DFT results

With r2SCAN+U shifted to the HSE06 gap, we obtain for RbUF₅ [#14] a direct-transition absorption onset at α = 1 × 10⁴ cm⁻¹ of 3.89 eV, a computed energy difference ΔE (absorption onset minus band gap) of 0.44 eV, a direct-transition absorption onset at α = 10 × 10⁴ cm⁻¹ of 7.27 eV, a 589 nm absorption coefficient due to k-conserving transitions of 0.00 per μm and a limiting efficiency of a 0.5-micrometre-thick solar cell based on the direct absorption spectrum of 0.5 %. Calculations on Ra₄CeMn₃O₁₂ [#166] with r2SCAN+U yield a largest sphere-integrated spin magnetisation of 2.59 Bohr magnetons. With r2SCAN+U+rVV10, we obtain for V₃OF₁₁ [#1] a magnetic moment per atom of 0.00 μB/atom. With r2SCAN+U, we obtain for HfMoO₄ [#12] a magnetic moment per atom of 0.00 μB/atom.